Calculated properties

According to CCSD(T)//ωB97X-D3(BJ), the addition WO$_2$Cl$_2$(g) + Si$_2$H$_6$(g) → WO(SiH$_3$O)(SiH$_3$)Cl$_2$(g) (remark: not checked against measurements) has a ΔH$_r$(T = 298 K) of -60.0 kJ mol⁻¹. At the r²SCAN level, A15 Nb$_3$Bi (r2SCAN-optimized geometry) shows a Fermi velocity averaged over the Fermi surface of 3.39 ×10⁵ m/s. According to r²SCAN, RuAl (space group Pm-3m) (in uniaxial strain normal to (110), lateral lattice held) (remark: not checked against measurements; run without spin, though a magnetic state lies lower at the highest stress; approximate; only a few wavevectors were tested) has an ideal strength (true stress, limited by phonon instability) of 36.1 GPa and a critical engineering tensile strain ε$_c$ for the first lattice instability of 17.3 %. According to ωB97M(2)//PBE0-D3(BJ), the gas-phase reaction Ta((CH3)3CN)(N(CH3)2)3 → Ta(CH3C(CH3)N)(N(CH3)2)3 + CH3 (remark: not checked against measurements) has a ΔH$_r$(T = 298 K) of 325.3 kJ mol⁻¹. According to r2SCAN+rVV10, Cu_3 on single-layer MoTe$_2$ (energetically preferred flat adsorption geometry) has a smallest Cu-Cu separation within the cluster of 2.31 Å, a d$_{min}$ to surface Te of 2.48 Å, a net Bader charge of the cluster of 0.26 e, a m$_s$ of the cluster (Hirshfeld, net) of 0.0 μ_B and a binding energy of the cluster to the surface, relative to the free cluster in the same frozen geometry (positive if bound) of 2.54 eV. According to r2SCAN on r2SCAN+rVV10 geometries, a Ge atom (in Cl3Ge; bonded to 3 Cl, and to Co of the surface) of reacted GeCl4 (split into Cl3Ge (on Co and Si) and Cl (on Co and Si)) on adsorbate-free CoSi$_2$(111) cut to expose an intact Si-Co-Si sandwich layer (adsorbed at an areal density of 0.91/nm²) (remark: other products may be lower) has a Q$_{Bader}$ of Ge (ground state) of 1.17 e, a net Bader charge of the core-ionized germanium atom, core-hole charge included of 1.03 e and a Bader electrons gained by the adsorbate upon core-hole creation (overestimates the charge transfer) of 0.96. According to r2SCAN+rVV10, polar orthorhombic Hf$_{0.5}$Zr$_{0.5}$O$_2$ (space group Pca2_1) with 12.5% of the cations replaced by La and 12.5% by Nb (stress-free, Hf$_{12}$Zr$_{12}$La$_4$Nb$_4$O$_{64}$ SQS supercell, one configuration) has an average Bader charge of La of 2.14 e, an average Bader charge of Hf of 2.73 e, an average Bader charge of Zr of 2.69 e, an average Bader charge of Nb of 2.86 e and an average Bader charge of O of -1.33 e. At the optB86b-vdW on r2SCAN geometries level, vacancy-mediated migration of Ge in scandium trialuminide (space group Pm$\bar{3}$m) (replacing aluminum, with an aluminum-site vacancy as its partner) (remark: not checked against measurements; activation energies built on it missed their lab check) shows a migration barrier in all three dimensions of 1.08 eV and a highest saddle-point energy for solute jumps, relative to the most stable solute–vacancy pair of 0.87 eV. According to scalar-relativistic ωB97M-V, the H + Cr system (two neutral atoms in free space) (lowest state found, impact parameter b = 0, vs. E$_{cm}$) (remark: not checked against measurements) has a closest-approach distance at 1000 eV of 0.1474 Å and a closest-approach distance at 3000 eV of 0.0715 Å. At the ωB97M-V//ωB97X-D3(BJ) level, the gas-phase dissociation W(vinyl)F5⁺ (rearranged) → WF5⁺ + C2H3 (remark: not checked against measurements) shows a 0 K dissociation energy of 2.23 eV. At the ωB97M-V//ωB97X-D3(BJ) level, dissociative electron ionisation of an isolated TaH$_2$Cl$_2$ molecule into TaHCl$_2$⁺, atomic hydrogen and 2 outgoing electrons (remark: not checked against measurements) shows a reaction threshold energy from thermochemistry at 0 K of 10.84 eV. At the rev-vdW-DF2 level, the band of the bend of OH bonded to two Al (2 modes per cell) at the reacting site after the step O-H* + SiH2Cl2 → O-SiH2Cl* + HCl on hydroxylated α-Al$_2$O$_3$(0001) surface with 15.3 bridging OH groups per nm² (1.4 nm² surface cell) (remark: not checked against measurements; the product may have lower forms; less sure, as it couples to atoms that were held) shows an infrared intensity per cell for polarization perpendicular to the surface of 20 km/mol. At the rev-vdW-DF2 level, the loss of I from the adsorbed amidinate complex Al(Me-amd)I to form Al(Me-amd)* + I* on CoAl(110) with a mixed Al–Co top layer (Me-amd: N,N'-dimethylacetamidinate) (remark: this method puts whole depositions too far uphill; a bond is so stretched that an adsorbate may be little more than its pieces) shows a reaction energy relative to isolated adsorbed species, without coadsorbate interactions of -0.03 eV. According to HISS, oxygen vacancy with 2 incorporated hydrogen atoms near the interface of amorphous SiO$_2$ on amorphous InGaZnO$_4$ (0.3 Å into the a-SiO$_2$ from interface 1) (remark: one site in one model; a metastable level in HSE06; the same calculation in HSE06 missed its lab check) has a +1/0 CTL referenced to the VBM of amorphous InGaZnO$_4$ of 1.24 eV. At the DD-PBE0 on HSE06 geometries level, $\mathrm{C_{Si}}$–$\mathrm{Pt_{Si}}$ in silicon (charge -1, spin 1/2, about Cs symmetry, nucleus: Si with 4 Si at 2.35 to 2.39 Å, 5.44 Å from the atom with the most spin) shows a net unpaired spin inside the atomic Voronoi polyhedron of 0.018 electrons. At the ωB97X-D3(BJ) level, gaseous WOCl4(SMe2)⁻ (doublet, anion of: tetrachloro(dimethyl sulfide)oxotungsten) shows a zero-point vibrational energy of 2.360 eV. At the HSE level, a $\mathrm{Co_{i}}$ center in ordered Ga$_{0.125}$Al$_{0.875}$N (space group Cm) (chemically ordered alloy) (remark: a lower state may be missing; a charge may not be stable; this method missed its lab check) shows a most positive thermodynamically stable charge state of 3 e. At the rev-vdW-DF2//r2SCAN+rVV10 level, the reaction SiH4(g) → SiH3* + H* (dissociative adsorption; SiH3 goes to the In adatom and H to the In rest atom) at an adatom and the nearest rest atom (bare In and bare In) on clean InN(0001)-(2×2) surface with In adatoms (1.30 nm² supercell) (remark: not checked against measurements; its electronic state is in doubt) shows an adsorption energy of the reactant before it reacts (negative values mean binding) of -0.32 eV. At the PW6B95-D3(BJ)//ωB97X-D3(BJ) level, the gas-phase protolysis SiF4 + CH3OH → SiF3OCH3 + HF shows a ΔH$_r$(T = 298 K) of 26.5 kJ mol⁻¹. According to transition-state theory on r2SCAN+rVV10, one CO molecule in hydrogenated amorphous carbon (a-C:H) with 36% H (modelled as C96H54) (at one cell's bottleneck, centred 1.75 Å from the nearest atom of the undisturbed glass, closest contact O to H 1.78 Å) (remark: not checked against measurements; the glass is a bond-switching model; for the intact gas, which may also react with the glass; uncertain by an order of magnitude or more; a real film may be far more permeable) has a log₁₀ gas permeability in mol·m/(m²·s·Pa), that cell, dilute limit, 25 °C of -49.2, a log₁₀ gas permeability in mol·m/(m²·s·Pa), that cell, dilute limit, 200 °C of -37.0 and a log₁₀ gas permeability in mol·m/(m²·s·Pa), that cell, dilute limit, 400 °C of -30.7. According to scalar-relativistic r2SCAN, the Cl + Pb system (two neutral atoms in free space) (lowest electronic state found, interaction energy divided by the bare nuclear Coulomb repulsion) (remark: not checked against measurements) has a screening function of the repulsive pair potential at 0.3 Å of 0.122, a screening function of the repulsive pair potential at 0.35 Å of 0.0958, a screening function of the repulsive pair potential at 0.4 Å of 0.0762, a screening function of the repulsive pair potential at 0.45 Å of 0.0611, a screening function of the repulsive pair potential at 0.5 Å of 0.0496 and a screening function of the repulsive pair potential at 0.6 Å of 0.0340. At the r2SCAN+rVV10 level, wurtzite Al0.67Sc0.33N with Ca on 12.5% of the cation sites and compensating vacancies on 4.17% of the N sites (stress-free, one quasi-random Al26Sc16Ca6N46 cell) shows a N effective coordination number of 3.6 and an average bond distance of N to its bonded neighbors of 1.966 Å. According to PBEsol ΔSCF on r2SCAN+rVV10 geometries, a C atom (in C3H5O2; bonded to 2 H and 2 C) of reacted EtCOOH (split into C3H5O2 (on Ti) and H (on Ti)) on pristine TiN(100) (adsorbed at an areal density of 0.86/nm²) (remark: not checked against measurements; other products may be lower; the hole is probably overscreened in this small cell; a charge-transfer final state, so the main line may lie higher) has a core-level C 1s binding-energy shift (relative to C bonded to 2 H and 2 C in gaseous EtCOOH, after adding the adsorbate-free surface's work function) of -2.45 eV. According to r2SCAN+rVV10, Yb-doped rocksalt GaN with 33.3% of the cation sites substituted (stress-free, Ga$_{32}$Yb$_{16}$N$_{48}$ SQS supercell, one configuration) has a Ga effective coordination number of 4.5, an average bond distance of Ga to its bonded neighbors of 2.065 Å, an Yb effective coordination number of 5.7, an average bond distance of Yb to its bonded neighbors of 2.314 Å, a N effective coordination number of 4.6 and an average bond distance of N to its bonded neighbors of 2.130 Å. According to ωB97M-V/C-PCM//B3LYP-D4, the aqueous oxidation of the Ge-Si bond of GeH(SiH3)2-SiH3 (a cluster model of SiGe) by peracetic acid (3 further explicit waters, etchant at 1 mol/L, one-step oxidation) (remark: this method missed its lab check; ωB97M-V's barriers for Ge and SiGe are far above those from measured etch rates) has an effective activation Gibbs energy at 25 °C (maximum rise above the lowest preceding minimum, reactants included) of 130.8 kJ mol⁻¹ and a common logarithm of the transition-state theory (TST) rate per bond per second in 1 molar etchant at 25 °C of -10.1. At the LAK on r2SCAN geometries level, an In atom (bonded to 7 O; 3.31 Å from the defect) at interstitial H (charge -1; as H on metal; nearest metals Ga at 1.7 Å, In at 2.0 Å, Ga at 2.7 Å, In at 3.3 Å and In at 3.3 Å) in amorphous In-Ga mixed oxide with a molar In-to-Ga ratio of 1:1 (remark: such values missed their lab check, which had only other elements; a learned potential made the glass; usually not the lowest form at this charge) shows a QCC C_Q for In-115 of -160 MHz. According to optB88-vdW//rev-vdW-DF2, TaCl(ads) on TaSi$_2$(10$\bar{1}$2) with Si termination (remark: the same calculation in rev-vdW-DF2 missed its lab check) has a ΔE$_f$ (vs. Ta(s), HCl(g), H$_2$(g)) of -1.70 eV. At the B2GP-PLYP-D3(BJ)//ωB97X-D3(BJ) level, the gas-phase dissociative ionization e⁻ + SnMe3(tBu) → SnMe3 + tBu⁺ + 2 e⁻ (remark: not checked against measurements) shows a reaction threshold energy from thermochemistry at 0 K of 9.32 eV. According to r²SCAN, wurtzite ZnO with Si on 4.17% of the cation sites and compensating vacancies on 4.17% of the cation sites (stress-free, one quasi-random Zn44Si2O48 cell) (remark: not checked against measurements) has an a-axis length of 3.225 Å and a cell parameter c of 5.195 Å. At the HSE06 + Boltzmann transport with a constant mean free path level, cubic Laves phase LaRh$_2$ (r2SCAN-optimized geometry) (remark: not checked against measurements) shows a transverse orbital magnetoresistance Δρ/ρ at Bλ = 100 T nm (averaged over three axes) of 1.9 %, a transverse orbital magnetoresistance Δρ/ρ at Bλ = 1000 T nm (averaged over three axes) of 53 %, an orbital Δρ/ρ (B ∥ I, three-axis average, Bℓ = 100 T nm) of 0.57 % and an orbital Δρ/ρ (B ∥ I, three-axis average, Bℓ = 1000 T nm) of 9.4 %. At the rev-vdW-DF2 with HSE06 band edges level, a $\mathrm{Sb_{Ti}}$ center in cubic strontium titanium oxide (space group Pm$\bar{3}$m) (each chemical potential set to the energy per atom of the pure element) (remark: not checked against measurements) shows a formation energy for E$_F$ in the middle of the band gap of 5.09 eV and an energetically most favorable charge state, Fermi level halfway between VBM and CBM of 1 e. At the transition-state theory on optB88-vdW//r2SCAN+rVV10 (no better than guessing on published processes) level, the initial uptake of Mo(C6H6)2 with no inhibitor on amorphous Si3N4 with 4.3 NH2 and 4.3 NH per nm² versus amorphous SiO2 with 4.1 OH per nm² (precursor at 10 Pa) (remark: r2SCAN+rVV10 missed its lab check on sticking probabilities; first steps on ideal surfaces, not a film's selectivity; one patch of a glass that a learned potential made; the limits are for a further step that takes 1 s or no time; the slab has a lower form; this approach missed its lab check on selectivity; uptake on Si3N4 may be too low; uptake on SiO2 may be too low) shows a lower bound on log₁₀(r_Si$_3$N$_4$/r_SiO$_2$) at 150 °C of -17.5, a lower bound on log₁₀(r_Si$_3$N$_4$/r_SiO$_2$) at 250 °C of -14.5, a lower bound on log₁₀(r_Si$_3$N$_4$/r_SiO$_2$) at 350 °C of -12.3, a log10 of the Si$_3$N$_4$/SiO$_2$ uptake rate ratio, upper limit, at 150 °C of -11.6, a log10 of the Si$_3$N$_4$/SiO$_2$ uptake rate ratio, upper limit, at 250 °C of -6.9 and a log10 of the Si$_3$N$_4$/SiO$_2$ uptake rate ratio, upper limit, at 350 °C of -3.7.